reaction Ir(cod)* → Ir* + cod* on Ir(100), cod: 1,5-cyclooctadiene by optB88-vdW//rev-vdW-DF2 (remark: this method puts whole depositions too far uphill) → energy of reaction with all species adsorbed separately 0.50 eV